Calculated properties

## amorphous InGaZnO4, Zn atom (bonded to 4 O; 2.77 Å from the defect) at an O vacancy (charge +2; the missing O was bonded to 1 Ga and 2 Zn; nearest metals Zn at 1.9 Å, Ga at 2.1 Å, Zn at 2.6 Å, Zn at 2.8 Å and Zn at 3.3 Å)
r2SCAN results
remark: such values missed their lab check; a learned potential made the glass
⁶⁷Zn quadrupole coupling constant (C_Q): 11.1 MHz
electric field gradient asymmetry parameter: 0.59

## amorphous indium gallium zinc oxide with an atomic ratio of In:Ga:Zn = 1:3:2, Ga atom (bonded to 5 O; 3.99 Å from the defect) at interstitial H (charge -1; as H on metal; nearest metals Ga at 1.5 Å, Zn at 2.6 Å, Ga at 3.0 Å, Ga at 3.0 Å and Ga at 3.1 Å)
r2SCAN results
remark: not checked against measurements; a learned potential made the glass; usually not the lowest form at this charge; without the cell's charged background, about 0.2 eV higher per unit of positive charge; with the core hole its sign may differ
initial-state ΔBE(Ga 1s) vs. the Ga mean in the defect-free film: -0.31 eV
Ga 1s binding energy shift in the initial-state approximation, relative to the same atom without the defect: -0.49 eV

## interstitial N at the coincidence interface of B20 CoSi(001) with O-terminated α-quartz SiO2(0001), one solute atom per 1.54 nm², matched at 8:7 surface cells, rotated by 0°, SiO2 strained by 2.9% and 1.8%
PBEsol results
remark: the same calculation in r2SCAN missed its lab check; an idealized interface, with no sites tried inside the SiO2; the partner has distorted; the host has moments that may be an artifact; the interface was relaxed in a higher electronic state; the conductor would break within itself first; the fracture surfaces are metastable; the bare oxygen-rich face may have a lower form
ΔW_sep per solute atom (Rice-Wang), solute on the CoSi fracture surface, negative for embrittlement: -0.11 eV

## clean (2 × 1) Si(001) surface, band of the Si-Si stretch of SiH2 bonded to two Si (mixed with the motion of the slab's own bonds; the higher in wavenumber of 2 such; one mode per cell) at the reacting site after the step SiH2(g) → SiH2* (at the two atoms of one dimer (bare Si and bare Si)), 2.4 nm² cell
PBEsol results
remark: not checked against measurements; the product may have lower forms; rough, from few k-points
infrared intensity per cell, sum of the two in-plane polarizations: 3.7 km/mol

## the reaction CH3CH2CH3* → CH3CH2CH2* + H* on Si/Ti-terminated C54-TiSi2(131) (axes a < b < c)
harmonic transition-state theory on rev-vdW-DF2 results
remark: this method missed its lab check on barriers; the barrier may be too low, as DFT didn't follow the whole path
log10(k_f/s⁻¹) at 200 °C: 4.3
log10(k_f/s⁻¹) at 300 °C: 5.6
log10(k_f/s⁻¹) at 400 °C: 6.5
base-10 logarithm of the per-site reverse rate constant in s⁻¹ at 300 °C and unit coverages: 8.1
log10 of the reactive sticking coefficient at 300 °C: -4.5

## SrNiGe (Pnma), r2SCAN structure, axes b < a < c
PBEsol results
ρλ along the a axis at constant λ: 45.2 ×10⁻¹⁶ Ω m²
resistivity–mean free path product for transport along b, constant-λ approximation: 17.7 ×10⁻¹⁶ Ω m²
product of bulk resistivity and electron mean free path for current along c, with constant mean free path: 21.7 ×10⁻¹⁶ Ω m²
ρ×λ figure of merit (constant mean free path, from the isotropic average of the conductivity tensor): 24.0 ×10⁻¹⁶ Ω m²

## unsupported (100) nanosheet comprising 4 cationic layers of antipolar Pbca-Hf0.5Zr0.5O2, indexed on a 10.0 × 5.2 × 5.1 Å cell, Hf and Zr in alternate planes, bare
r2SCAN+rVV10 results
remark: the same calculation in HSE06 missed its lab check; the k-mesh can miss a band edge
IP (bulk VBM, average of both sides): 7.83 eV

## amorphous gallium zinc oxide with an atomic Ga:Zn ratio of 1:1, O atom (bonded to 2 Ga and 2 Zn; 2.71 Å from the defect) at interstitial H (charge -1; as H on metal; nearest metals Zn at 1.6 Å, Ga at 2.2 Å, Ga at 2.4 Å, Ga at 2.9 Å and Ga at 3.0 Å)
LAK on r2SCAN geometries results
remark: such values missed their lab check; a learned potential made the glass; usually not the lowest form at this charge
C_Q(¹⁷O): 2.56 MHz

## organosilicate glass (SiCOH) with CH2 as a quarter of its bridges (modelled as Si32C16O48H32), one triplet O2 molecule, at one cell's bottleneck, in a ring of 8 Si, 2 C and 6 O atoms, centred 1.67 Å from the nearest atom of the undisturbed glass, closest contact O to H 2.32 Å
PBE0-D3(BJ) on r2SCAN+rVV10 geometries results
remark: not checked against measurements; the glass is a bond-switching model; the search can miss sites where the gas takes an electron or reacts
activation energy of permeability (peak of the lowest-barrier path across the glass, gas-phase reference): 0.51 eV
migration barrier from the lowest-energy site to the highest saddle point on the most favorable path through the glass: 0.73 eV

## regular Al-O bond near the interface of Al2O3 on GaN(0001), 1.6 Å into the amorphous Al2O3 from interface 1, the Ga face, (0001), of GaN against Al2O3, total charge 0, reaction: among the atoms of Al-O + H2, a step that breaks Ga-O, O-Al and H-H and forms Ga-H and O-H
HISS results
remark: one path at one site in one model; a more direct path may be much lower; not checked against measurements
energy of the transition state with respect to the neutral site plus free H2: 1.77 eV

## reaction Ru(acac)3* → Ru(acac)2* + acac* on Ru(0001) precovered with 1.3 acac per nm², 1.59 nm² cell, acac: acetylacetonate
rev-vdW-DF2 results
remark: this method missed its lab check on clean surfaces' barriers; the barrier may be too high, as the path starts above the reactants' lowest state; DFT didn't follow the whole path
activation energy from the adsorbed reactant: 0.70 eV

## vacant O site near the boundary between non-crystalline ZrO2 and non-crystalline Al2O3, 4.2 Å into the amorphous ZrO2 from interface 1, at a site bonded to 3 Zr
HISS results
remark: one site in one model; the same calculation in HSE06 missed its lab check
effective Hubbard correlation energy U of the defect at charge 0: 0.39 eV
effective Hubbard correlation energy U of the defect at charge -1: 0.19 eV

## zirconium mononitride (Fm-3m), migration of the carbon interstitial, at rest C takes a site of N and pushes that atom out
r2SCAN+rVV10 on rescaled r2SCAN geometries results
remark: not checked against measurements
migration barrier for 3D diffusion without ZPE correction: 2.21 eV
3D diffusion barrier with r2SCAN zero-point correction: 2.19 eV

## zinc(II) oxide (P6_3mc), threading screw (c-type) dislocation, Burgers vector [0001], line along [0001], lowest core structure found, dipole array with cores 19 Å apart
dielectric-dependent r2SCAN hybrid on r2SCAN geometries results
remark: the same calculation in HSE06 missed its lab check; the double 6 ring is named only for its starting structure
energy of the highest occupied state above the bulk valence band maximum, for a bulk band gap of 3.36 eV: 0.12 eV
energy of the lowest empty state with respect to the top of the bulk valence band, at a bulk energy gap of 3.36 eV: 3.24 eV

## α-cristobalite SiO2(101) with 4.9 single silanols per nm², reaction O-H* + SiH2I2 → O-SiH2I* + HI (first ligand exchange), 1.63 nm² cell
transition-state theory on rev-vdW-DF2//r2SCAN+rVV10 results
remark: r2SCAN+rVV10 missed its lab check on barriers
log10 of the rate coefficient in s⁻¹ for crossing the barrier out of the adsorbed state at 300 °C: 5.7
log10 of the rate coefficient in s⁻¹ for crossing the barrier out of the adsorbed state at 400 °C: 6.6

## amorphous indium gallium oxide with an atomic In:Ga ratio of 1:5, O atom (neighbours Ga at 1.83 Å (which has 4 O), Ga at 1.90 Å (4 O), Ga at 2.05 Å (4 O); 2.29 Å from the defect) at an O vacancy holding one H (charge -1; as H on metal; the missing O was bonded to 3 Ga; nearest metals Ga at 1.8 Å, Ga at 1.9 Å, Ga at 2.2 Å, Ga at 3.3 Å and Ga at 3.9 Å)
r2SCAN ΔSCF results
remark: not checked against measurements; a learned potential made the glass; metals trap two of the electrons, and in HSE06 such forms are almost never as stable as charge +1; without the cell's charged background, about 0.2 eV higher per unit of positive charge
O 1s core-level binding energy shift relative to the O average in the defect-free film: 0.14 eV